{"formula": "Σ5 (210)[001] symmetric tilt grain boundary in CsCl-type RuAl", "xc": "RPBE", "remark": "not checked against measurements", "EGB [J/m2]": 1.104}
{"formula": "pre-reactive complex for gas-phase ligand exchange between NbBr5 and AlCl3 to form NbBr4Cl and AlBrCl2", "case": "S = 0", "xc": "PW6B95-D3(BJ)//ωB97X-D3(BJ)", "remark": "not checked against measurements", "enthalpy minus the summed enthalpies of the isolated reactants, all at 298 K [kJ/mol]": -63.1}
{"formula": "clean Ru(0001) surface", "case": "O atom (in CH3O2S; bonded to S, and to Ru of the surface; one of 2 alike) of reacted MeSO3H (split into CH3O2S (on Ru) and OH (on Ru)), at a coverage of 0.99/nm²", "xc": "r2SCAN+rVV10", "remark": "other products may be lower", "O–S bond length [Å]": 1.52, "adsorbate–surface O–Ru bond length [Å]": 2.19, "vertical distance above the highest heavy atom of the adsorbate-free surface [Å]": 2.2}
{"formula": "reaction Co(CO)* → Co* + CO* on Co/Si-terminated CoSi(100) precovered with 13.7 Si per nm²", "case": "1.17 nm² of surface per periodic cell", "xc": "RPBE//rev-vdW-DF2", "remark": "this method puts whole depositions too far uphill; an adsorbed state may be short-lived", "reaction energy with each species adsorbed separately [eV]": 1.37}
{"formula": "dissociation of P(O)H into PO and H in the gas phase", "xc": "B2GP-PLYP-D3(BJ)//ωB97X-D3(BJ)", "remark": "not checked against measurements", "BDE(0 K) [eV]": 2.68}
{"formula": "dried a-SiO2 with strained, exposed Si sites and 1.4 free OH/nm²", "case": "reaction Si3H8 → SiH(SiH3)2* + H* (opening one of the surface's Si-O bonds), cell footprint 1.45 nm²", "xc": "HSE06-D3(BJ)//r2SCAN+rVV10", "remark": "r2SCAN+rVV10 missed its lab check on barriers; one patch of a glass that a learned potential made; the slab has a lower form", "Ea from the adsorbed state [eV]": 0.50, "ΔE‡ relative to the separated reactants [eV]": -0.25}
{"formula": "self-localized holes in the peroxide configuration (q = +2) in an amorphous Ga-Zn-O network with 1 Ga to every 1 Zn", "case": "in the few-Å vicinity of a VBM O atom, initially threefold coordinated by Zn (1.89, 1.90, 1.91 Å)", "xc": "HSE06 (relaxed in HSE06)", "remark": "a learned potential made the glass; not checked against measurements, and a related check on crystals missed; one site in one model", "transition level (2+/0) below Ec [eV]": 2.43, "transition level (2+/0) above Ev [eV]": 0.44}
{"formula": "wurtzite GaN", "sg": "P63mc", "case": "interstitial H next to interstitial N, in its lowest form at each charge", "xc": "DD-r2SCAN", "remark": "not checked against measurements", "relaxation volume for q = +1, EF at the VBM [Å3]": 13.9, "Ω_rel for q = +1 with EF at the conduction-band minimum [Å3]": 20.0, "slope of defect formation energy vs. (001) biaxial tensile strain, charge state +1, Fermi level at VBM [meV/%]": -313, "strain sensitivity of the defect formation energy under [100] uniaxial tensile stress, signed minimum over orientations (q = +1, Fermi level at VBM) [meV/%]": -149, "upper limit over orientations of the formation energy vs. tensile strain slope, uniaxial stress along [100], charge +1, Fermi energy at the valence band edge [meV/%]": -44}